{"formula": "beta-silicon nitride", "sg": "P63/m, #176", "case": "C–vacancy defect pair (C_Si–V_N), Cs geometry, charge q = 0", "xc": "RPBE at r2SCAN's lattice", "average distance between the defect C atom and 3 neighboring N atoms [angstrom]": 1.460}